Computed values

We ran the study of a molecule's splitting in DFT (r2SCAN, on a path from the gas that only a learned potential relaxed) on the AlGd(010) surface (Cmcm) and found that its activation barrier Ea for dissociative adsorption of H₂(g) calculated with the r2SCAN functional is 0.00 eV.
We ran r2SCAN on the (103) surface of HfNi2Si2 (I4/mmm) (remark: on (103), with the saddle 0.03 eV below the gas) and found that its activation barrier Ea for dissociative adsorption of H₂(g) calculated with the r2SCAN functional is 0.00 eV.